Computed values

LaScO₃ perovskite, (111) film at -2% biaxial strain, space group P21/c, pseudocubic axes a ≤ b ≤ c, single domain at 0 K and fixed strain by DFT (LDA) (remark: not checked against measurements) → minimum principal static relative permittivity 25.9, intermediate principal static relative permittivity 28.1, largest principal static dielectric constant 28.1
La,Al-codoped polar orthorhombic (Pca2_1) HfO₂ with La on 6.25% and Al on 6.25% of the cation sites and compensating vacancies on 3.12% of the O sites, stress-free, one quasi-random Hf28La2Al2O62 cell, uniform polarization reversal with the polar and spacer layers swapping roles by DFT (PBEsol) (remark: the same calculation in r2SCAN+rVV10 missed its lab check; the polar phase is strongly distorted; includes an atom's hop to another site; real films switch at far lower fields) → forward-switching intrinsic Ec, from the steepest gradient of the energy–polarization path 8.0 MV/cm, intrinsic coercive field from max. dE/dP along the path, backward switching 7.6 MV/cm
Cl on O's site in amorphous In-Ga-Zn oxide (In:Ga:Zn = 2:1:2), at an O site originally bonded to Zn at 1.98 Å, In at 2.08 Å, In at 2.09 Å, Fermi level at the conduction band minimum, against ½Cl2 and ½O2 by DFT (r2SCAN) (remark: a learned potential made the glass; not checked against measurements; one site in one model) → E_f (q = +1) 0.95 eV
amorphous oxide of In and Ga in the atomic ratio 1:2, O atom (bonded to 1 In and 3 Ga; 3.75 Å from the defect) at an O vacancy (charge +2; the missing O was bonded to 1 In and 2 Ga; nearest metals Ga at 2.1 Å, In at 2.1 Å, Ga at 2.2 Å, Ga at 2.6 Å and Ga at 3.4 Å) by HSE06 on r2SCAN geometries (remark: such values missed their lab check; a learned potential made the glass; includes a lasting rearrangement of the glass) → ¹⁷O quadrupole coupling constant (C_Q) -2.42 MHz
reaction Rh(acac)(cod)* → Rh(cod)* + acac* on Rh(111) precovered with 3.8 NH per nm², 1.57 nm² cell, acac: acetylacetonate, cod: 1,5-cyclooctadiene by harmonic transition-state theory on optB88-vdW//rev-vdW-DF2 (remark: the same calculation in rev-vdW-DF2 missed its lab check on clean surfaces' barriers; any barrier to entering the layer is left out; DFT didn't follow the whole path; may be too fast, as any rise to the separated fragments isn't counted) → common logarithm of the reaction probability per surface collision from the gas phase at 300 °C, layer blocking not included 0.0
pristine ruthenium (0001) substrate, C atom (bonded to 2 H, C and Ru) of intact adsorbed RuCpEt(CO)2, coverage 0.99 per nm² by r2SCAN on r2SCAN+rVV10 geometries (remark: at best metastable, as a reacted form is lower) → ground-state q_Bader(C) -0.14 e, Bader charge on core-ionised C, counting the hole's positive charge -1.05 e, Bader electron gain ΔN of the adsorbate in response to core ionization (overestimates the transferred charge) 0.73
initially bare W(110), after adsorbing 4.7 F per nm², removal of one surface atom as W(g), 0.85 nm² cell by rev-vdW-DF2//r2SCAN+rVV10 (remark: not checked against measurements; an upper bound) → energy required for removal at the least strongly held site found, any ligands being taken from the surface 8.99 eV
antipolar orthorhombic (Pbca) Hf0.5Zr0.5O2 with Ga on 6.25% of the cation sites and Ta on 6.25% of the cation sites, stress-free, one quasi-random Hf14Zr14Ga2Ta2O64 cell by DFT (PBEsol) (remark: not checked against measurements) → theoretical band-gap energy (counting any defect levels) 3.64 eV